Simulation summary

crystal; space group; system; functional; volume per atom [Å³ per atom]
Rh4NbTi; F-43m; -; MACE-MPA-0 (machine-learned potential); 15.5
CuMgO2; P-6m2; under biaxial strain of +2% in the (0001) plane; PET-OMat-S (machine-learned potential); 11.5
Ta2HfC3; P-3m1; -; SevenNet-0 (machine-learned potential); 11.6
Nb3Ti2N5; C2/m; uniaxial [100] strain of -1%; DFT (r2SCAN); 10.2